DFT results

* amorphous HfO$_2$ surface carrying 6.7 × 10¹⁴ OH/cm², band of the O-H stretch of hydrogen-bonded OH bonded to two Hf (the higher in wavenumber of 2 such; one mode per cell) at the reacting site after the step O-H* + O-HfCl3* → (O)2HfCl2* + HCl (earlier: HfCl4 binds at O-H and loses Cl as HCl), cell covering 1.2 square nanometres: r2SCAN+rVV10 (remark: not checked against measurements; one small patch, and a learned potential made the glass; the product may have lower forms) IR intensity per cell with the field normal to the surface 0.1 km/mol
* MoO2F2 adsorbed on Mo(110) precovered with 14.3 Zn per nm², 1.12 nm² cell: r2SCAN+rVV10//rev-vdW-DF2 (remark: the same calculation in rev-vdW-DF2 missed its lab check on clean surfaces) adsorption energy (negative values indicate binding) -1.67 eV
* bixbyite Sc$_2$O$_3$, H$_{\mathrm{i}}$-Al$_{\mathrm{Sc}}$ pair, charge-state-specific ground-state geometry: DFT (r2SCAN) (remark: not checked against measurements) relaxation volume for q = +1, E$_F$ at the VBM -5.7 Å3, ΔV$_{rel}$ (q = +1, E$_F$ = E$_C$) -4.4 Å3, lowest (most negative or least positive) strain derivative of the formation energy among defect orientations, (001) biaxial tension, charge state +1, Fermi level at the valence band maximum 47 meV/%, maximum dE_f/dε over defect orientations for biaxial tensile strain in the (001) plane, q = +1, E$_F$ at the VBM 107 meV/%, strain sensitivity of the defect formation energy under [110] uniaxial tensile stress, signed minimum over orientations (q = +1, Fermi level at VBM) 4 meV/%, max. dE_f/dε over orientations (uniaxial stress ∥ [110], tensile ε > 0, q = +1, E$_F$ = E$_{VBM}$) 47 meV/%
* a-Ga-Zn-O (cation ratio Ga:Zn = 1:1), O atom (neighbours Ga at 1.88 Å (which has 4 O), Ga at 1.91 Å (4 O), Zn at 1.91 Å (3 O); 2.35 Å from the defect) at an O vacancy (charge +2; the missing O was bonded to 1 Ga and 3 Zn; nearest metals Ga at 2.1 Å, Zn at 2.2 Å, Zn at 2.3 Å, Zn at 2.4 Å and Zn at 3.7 Å), 1 eV broadening, energies calibrated against the measured ZnO peak: LAK with a full core hole on r2SCAN geometries (remark: not checked against measurements; a learned potential made the glass) O K-edge XANES peak height (absolute cross section, peak 1 of 5) 0.92 Mb, peak absorption cross section at the oxygen K edge (2nd peak out of 5) 0.79 Mb, O K-edge absorption cross section at the 3rd of 5 peaks 0.61 Mb, σ$_{peak}$ (O K-edge, peak 4 of 5) 0.55 Mb, σ$_{peak}$ (O K-edge, peak 5 of 5) 0.42 Mb